Simulation summary

BAs (F-43m), in tension along [110], other stresses relaxed / DFT-r2SCAN / volume change at 1% tensile strain: 0.7 % / volume change at 2.5% tensile strain: 1.9 % / volume change at 5% tensile strain: 3.7 % / volume change at 7.5% tensile strain: 5.6 % / volume change at 10% tensile strain: 7.3 % / volume change at 12.5% tensile strain: 9.0 %
HfF4(100), reaction Hf* + F* + SiCl4(g) → HfCl* + SiFCl3(g) at a top Hf atom (originally bonded to 6 F), 1.52 nm² cell / ωB97M-V//r2SCAN+rVV10 (remark: not checked against measurements) / reaction energy of ligand uptake: -0.30 eV
glassy InGaZnO4, O atom (bonded to 1 In and 3 Ga; to 1 In and 2 Ga without the defect; 3.19 Å from the defect) at interstitial H (charge +1; as a hydroxyl; nearest metals Zn at 2.2 Å, Zn at 2.4 Å, In at 2.5 Å, Ga at 2.7 Å and Ga at 2.8 Å) / HSE06 on r2SCAN geometries (remark: such values missed their lab check; a learned potential made the glass; the sign means little, as η is near 1) / ¹⁷O NMR quadrupolar coupling parameter C_Q: 2.82 MHz
methylated amorphous SiO2 with 2.8 Si-CH3/nm² and 1.4 OH/nm² (model of SiOCH), reaction OH* + ethanedithiol → C2H5S2* + H2O (ethanedithiol = 1,2-ethanedithiol), lateral cell area: 1.45 nm² / ωB97M-V//r2SCAN+rVV10 (remark: r2SCAN+rVV10 missed its lab check on barriers; a lower path may exist; one patch of a glass that a learned potential made; the slab may have a lower form) / activation energy from the adsorbed state: 1.90 eV / transition-state energy relative to the separated reactants: 1.08 eV